DFT results

* NiMn5(PO4)6 (space group R3): r2SCAN+U shifted to the HSE06 gap ordinary refractive index at 589 nm 2.13, real part of the refractive index for E ∥ c at 589 nm 2.15
* Sr4BiSe2I (space group P2/m): r2SCAN+rVV10 shifted to the HSE06 gap nb(589 nm) 2.73, refractive index n at 44° from [100] (λ = 589 nm) 2.73, index of refraction at 589 nm for light polarized 25° from the c-axis 3.02
* CdAl2I8 (cadmium aluminum iodide) (space group C2/m): r2SCAN+rVV10 shifted to the HSE06 gap nb(589 nm) 2.08, refractive index n at 19° from [100] (λ = 589 nm) 2.14, index of refraction at 589 nm for light polarized 17° from the c-axis 2.16
* Li3Cr3TiO8 (lithium chromium titanium oxide) (space group R-3m): r2SCAN+U shifted to the HSE06 gap ordinary refractive index at 589 nm 2.17, real part of the refractive index for E ∥ c at 589 nm 1.95
* InPu2Br6 (indium plutonium bromide) (space group P-31m): r2SCAN+rVV10 shifted to the HSE06 gap ordinary refractive index at 589 nm 2.13, real part of the refractive index for E ∥ c at 589 nm 2.21
* Cs4Nb3Si4O17 (space group C2/m): r2SCAN shifted to the HSE06 gap RI at 589 nm (close to the ab-plane normal) 0.45, nb(589 nm) 1.83, refractive index n at 6° from [100] (λ = 589 nm) 1.88
* CaAg2NpS4 (calcium silver neptunium sulfide) (space group I-4m2): r2SCAN shifted to the HSE06 gap ordinary refractive index at 589 nm 2.75, real part of the refractive index for E ∥ c at 589 nm 2.76
* Ba2NdPaAs4 (barium neodymium protactinium arsenide) (space group P2/m): r2SCAN+rVV10 shifted to the HSE06 gap refractive index n at 25° from [100] (λ = 589 nm) 3.36, index of refraction at 589 nm for light polarized 44° from the c-axis 3.21, nb(589 nm) 3.51
* In5AtBr4 (space group C2/m): r2SCAN+rVV10 shifted to the HSE06 gap index of refraction at 589 nm for light polarized 57° from the c-axis 3.28, refractive index n at 31° from [100] (λ = 589 nm) 3.49, nb(589 nm) 3.69
* RbTlCdF4 (rubidium thallium cadmium fluoride) (space group I4mm): r2SCAN shifted to the HSE06 gap ordinary refractive index at 589 nm 1.67, real part of the refractive index for E ∥ c at 589 nm 1.68
* SrCoOsO6 (strontium cobalt osmium oxide) (space group P312): r2SCAN+U shifted to the HSE06 gap ordinary refractive index at 589 nm 2.93, real part of the refractive index for E ∥ c at 589 nm 2.94
* K3Mn2Br5Cl2 (space group I4/mmm): r2SCAN+U+rVV10 shifted to the HSE06 gap ordinary refractive index at 589 nm 1.81, real part of the refractive index for E ∥ c at 589 nm 1.78
* CsTiVF6 (cesium titanium vanadium fluoride) (space group Imma): r2SCAN+U shifted to the HSE06 gap index of refraction along a at a wavelength of 589 nm 1.77, nb(589 nm) 1.69, real part of the refractive index for E ∥ c at 589 nm 1.94
* AgHIBr (space group R3m): r2SCAN+rVV10 shifted to the HSE06 gap ordinary refractive index at 589 nm 1.96, real part of the refractive index for E ∥ c at 589 nm 2.14
* C12H18N2O2 (space group C2/c): r2SCAN+rVV10 shifted to the HSE06 gap nb(589 nm) 1.59, index of refraction at 589 nm for light polarized 54° from the c-axis 1.80, refractive index n at 24° from [100] (λ = 589 nm) 1.84
* Pb4MgSe5 (lead magnesium selenide) (space group R-3m): r2SCAN+rVV10 shifted to the HSE06 gap ordinary refractive index at 589 nm 4.78, real part of the refractive index for E ∥ c at 589 nm 5.13